- lithium ytterbium oxide (LiYbO2), slab model of the (001) surface, thickness ≈ 7 Å, Y substituted for the outermost Yb: DFT-PBEsol (remark: 4f levels left out) theoretical minimum vertical band gap 3.271 eV
- o-hafnium dioxide (Pca21): DFT-PBEsol theoretical minimum vertical band gap 4.559 eV; vs measured: HfO2 (phase not stated): smallest direct gap 5.9 eV
- Z-phase NbCrN (101) surface, 11.1 Å thick film: DFT-r2SCAN theoretical VBM–CBM gap 0.00 eV
- AuInSn (F-43m): DFT-PBEsol V/N 24.0 Å³/atom
- BaSr3CaZn (I4/mmm): PET-OMat-S (machine-learned potential) isotropic shear modulus μ (Hill approximation) 8.57 GPa, isotropic Young's modulus in the Voigt–Reuss–Hill (VRH) scheme 21.28 GPa, Γ-point frequency of the computational cell's topmost phonon branch 126.3 1/cm, mixing energy relative to Ba4CaZn and Sr4CaZn in the P4/mmm structure -1.967 meV atom⁻¹, ν (Hill average) 0.242, polycrystalline longitudinal elastic wave velocity v_l 2.862 km s⁻¹
- Fe5Al4Si (P4/mmm): DFT-PBEsol lattice parameter along the a axis 2.813 Å, c 14.17 Å, density ρ 6.148 g/cm³, average nearest-neighbor distance 2.429 Å, separation of the closest pair of atoms 2.372 Å
- CdHg5Te6 (P3m1), neutral Te vacancy (site 5 of 6), 36-atom cell, from the pure elements: PBEsol+D3 (remark: doubtful: it includes the strain energy of another functional's geometry) E_f 2.75 eV
- KRhF6 (11-20) surface (R-3m), 3.8 Å thick film: DFT-PBEsol magnetization M 0.25 μ_B/atom
- BaLa2Zn3 (P4/mmm), neutral antisite Zn on the La sublattice (ZnLa), 24-atom host supercell: DFT-r2SCAN electronic density of states near the Fermi level (within about 0.4 eV) 0.845 states/eV per atom
- MgPbBr4 (P2/m), 2D sheet, thickness of 2 layers: DFT (LDA) E_vac − E_CBM 4.05 eV
- VW (Fd-3m), neutral interstitial C (C_{i}), 32-atom host supercell: r²SCAN+SOC electronic density of states near the Fermi level (within about 0.4 eV) 0.835 states/eV per atom
- Sc2Pt2Ga3Al (Cm), (010) surface, 4.2 Å film: DFT-r2SCAN average nearest-neighbor distance 2.587 Å, geometric slab thickness excluding atomic radii 2.743 Å, separation of the closest pair of atoms 2.534 Å
- Ti2Si (I4/mcm), (100) surface, 12.2 Å film: HSE12s vacuum work function 2.79 eV
- YScN2 (Pmm2), neutral vacancy on the Sc sublattice (VSc) (site 2 of 4), 32-atom host supercell: DFT-HSE06 (remark: doubtful: the moment doesn't fit the electron count, so bands are partly filled on this k-mesh) theoretical largest eigenvalue gap in the neighborhood of the Fermi level 0.584 eV, theoretical energy gap between occupied and unoccupied states 0.000 eV, total magnetization of the cell 1.75 μB, largest local spin magnetic moment μ_spin 0.379 μB
- PtSeTe (P-3m1), neutral antisite Te on the Se sublattice (TeSe) (site 1 of 2), 36-atom host supercell: N12 electronic density of states near the Fermi level (within about 0.4 eV) 0.368 states/eV per atom
- OsTlO3 (10-11) surface (R-3), 9.0 Å thick film: DFT-PBEsol E_vac − E_CBM 3.55 eV
- AuSnBi (11-20) surface (P3m1), 10.5 Å thick film: DFT-HSE06 vacuum work function 4.19 eV
- AsNbO4 (Pc), neutral O vacancy (site 1 of 4), 24-atom cell, from the pure elements: DFT-r2SCAN E_f 4.21 eV
- GeSbSe3 (R-3): r²SCAN+D3(BJ) ΔE_f -0.28 eV per atom
- La4PtSeS2 (P2/m), Br substituting for S (site 1 of 2), 1 in 8: vdW-DF-C09 (remark: doubtful: it includes the strain energy of another functional's geometry) substitution energy 1.26 eV
- Gd2CCl (R-3m): DFT-r2SCAN electronic density of states near the Fermi level (within about 0.2 eV) 0.256 states/eV per atom, average band velocity magnitude at E_F 5.095 10⁵ m/s, spin polarization near the Fermi level -11.62 %, largest local spin magnetic moment μ_spin 7.093 μB
- InAl3As2Sb2 (Cm): DFT-r2SCAN average electron effective mass 0.17 m_e
- Ba2MoO4 (I4/mmm), neutral vacancy on the O sublattice (VO) (next to 2 Mo), 35-atom host supercell: DFT-r2SCAN electronic density of states near the Fermi level (within about 0.4 eV) 0.464 states/eV per atom
- Li4Pb2SnGeS4Se4 (P2): PET-OMat-S (machine-learned potential) V/N 23.8 Å³/atom